DFT results

DFT (r2SCAN) run on tetragonal ZrMnCoSi₂ (I4̄m2, No. 119) finished: size of the Mn NMR quadrupolar coupling CQ = 18.0 MHz, highest Mn NQR frequency = 5.41 MHz, Vzz at the Co nucleus = 6.29 ×10²¹ V/m², asymmetry parameter η of the Co EFG tensor = 0.00, size of the Co NMR quadrupolar coupling CQ = 63.9 MHz, highest Co NQR frequency = 13.7 MHz
r2SCAN+rVV10 run on monoclinic C₆H₇NS (Pc, No. 7) finished: size of the S NMR quadrupolar coupling CQ = 33.4 MHz, highest S NQR frequency = 16.8 MHz